Calculated properties

| Crystal | Symmetry | Case | Method | Remark | Result |
|---|---|---|---|---|---|
| CuGeAsTe | R3m, #160 | - | HSE06 | without scattering by electrons; metallic, and in good metals electrons carry most of the heat; the lattice part leaves out scattering by electrons, so may be too high | electronic thermal conductivity by Wiedemann Franz at 300 K (r2SCAN) 15.00 W/(m K); lattice thermal conductivity along a at 300 K by the Boltzmann equation in HSE06 12.88 W/(m K); lattice thermal conductivity along b at 300 K by the Boltzmann equation in HSE06 12.88 W/(m K); lattice thermal conductivity along c at 300 K by the Boltzmann equation in HSE06 10.61 W/(m K); mean lattice thermal conductivity with one isotope of each element at 300 K by the Boltzmann equation in HSE06 12.46 W/(m K); lattice thermal conductivity in its best direction at 300 K by the Boltzmann equation in HSE06 12.88 W/(m K) |
| NdLiO$_2$ | P2$_1$/c, #14 | temperature: 300, carriers: electrons, doping: 19 | AMSET in r²SCAN | - | mobility of electrons at 300 K by AMSET 19 cm²/(V s); Seebeck coefficient with 10¹⁹ electrons per cm³ at 300 K by AMSET -336 μV/K; peak power factor with electrons at 300 K by AMSET 9.6 μW/(cm K²) |
| Sr$_2$OTe | P4/nmm, #129 | - | r2SCAN | - | density 4.23 g/cm³; energy above competing phases 255 meV/atom; cohesive energy 4.43 eV/atom |
| AgGeAs | C2, #5 | - | HSE06 | - | calculated band gap 0.0 eV |